DFT results

bare bixbyite-type In$_2$O$_3$(111), top In atom (originally bonded to 5 O) carrying 3 Cl and 1 py (the surface has 3 H on its O atoms; py = pyridine), cell area 1.78 nm² by r2SCAN+rVV10 (remark: a state may be metastable) → QTAIM charge of the In atom 1.77 e, total Bader charge of the ligands -1.73 e, displacement of the In atom toward the vacuum 2.64 Å, shortest bond length between the In atom and the surface 2.14 Å, CN of In to the surface (remaining bonds, excluding ligands) 1